{"compound": "ordered TaW0.5Mo0.5Co4", "space_group": "P3m1", "system": "Sc dopant on a Ta site (next to 12 Co, 3 Ta and 1 W), substituted fraction x = 1/6", "method": "DFT-r2SCAN", "unit cell dimension a [Å]": 4.743, "cell length c [Å]": 7.756, "average nearest-neighbor distance at the 16-coordinate dopant site [Å]": 2.840, "change in average atomic volume [%]": 0.244}
{"compound": "CoAgCu", "space_group": "C2/m", "system": "(100) surface plane, film thickness 11.9 Å", "method": "HSEsol", "remark": "doubtful: the cells may be in different spin or electronic states, so their differences needn't come from the stated change", "net magnetic moment μ [μ_B/atom]": 0.66}
{"compound": "MgCd5S2Te4", "space_group": "P1", "system": "neutral H interstitial, 24-atom cell", "method": "AK13", "theoretical largest gap near EF [eV]": 1.394, "theoretical occupied-unoccupied gap [eV]": 0.000}
{"compound": "NiO2", "space_group": "P63mc", "system": "isolated sheet, 3 ML", "method": "rev-vdW-DF2", "IP [eV]": 8.42}
{"compound": "NiCuSn2", "space_group": "Pmma", "system": "neutral Cu vacancy, 32-atom supercell", "method": "BLYP", "density of states within about 0.4 eV of the Fermi energy [states/eV per atom]": 0.486}
{"compound": "Cs2TeI4", "space_group": "I4/mmm", "system": "neutral Cs vacancy, supercell size: 28 atoms, reference: pure elements", "method": "DFT (LDA)", "remark": "doubtful: it includes the strain energy of another functional's geometry", "defect formation energy [eV]": 3.90}
{"compound": "Ti5NbCo4", "space_group": "P4/mmm", "system": "(110) surface plane, film thickness 4.2 Å", "method": "BEEF-vdW", "work function Φ [eV]": 4.18}
{"compound": "Y3Ru2Zn", "space_group": "P4/mmm", "system": "(101) surface plane, film thickness 12.9 Å", "method": "HISS", "density of states within about 0.2 eV of the Fermi energy [states/eV per atom]": 0.461}
{"compound": "ScNiSn", "space_group": "P-62m", "method": "DFT-HSE06", "density of states within about 0.2 eV of the Fermi energy [states/eV per atom]": 0.264}
{"compound": "Ti2WAl9", "space_group": "Fmmm", "method": "OFR2", "density of states within about 0.4 eV of the Fermi energy [states/eV per atom]": 0.293}
{"compound": "sulvanite-type Cu3VTe4", "space_group": "P-43m", "method": "PBEsol+DMFT", "max. long-lived d moment (PM state) [μB]": 0.092, "largest instantaneous d-electron local moment [μB]": 1.885}
{"compound": "ordered HfS1.6Se0.4", "space_group": "C2/m", "system": "isolated sheet, 2 ML", "method": "HSE06+D3(BJ)", "theoretical smallest valence-to-conduction band gap at the same k-point [eV]": 1.879}